- α-CoI2 in P-3m1: r2SCAN meta-GGA average volume per atom 32.6 Å³/atom